HSE12s gives Mn2Co3Si [P63/mmc] a mean density of states in a window of roughly ±0.4 eV centred on EF of 0.341 states/eV per atom, a degree of spin polarisation around EF of -18.69 % and a maximum spin magnetic moment on a single atom of 4.423 Bohr magnetons.